DFT results

Crystal & Symmetry & Case & Method & Density of states within about 0.2 eV of the Fermi level [states/eV per atom] & Energy relative to the unstrained cell [meV/atom] & Mean in-plane stress, positive in tension [GPa] \\
\hline
Cr$_2$WMoN$_4$ & P3m1, trigonal & (0001) biaxial strain, ε = -2% & PBE & 0.536 & 17.33 & -15.44 \\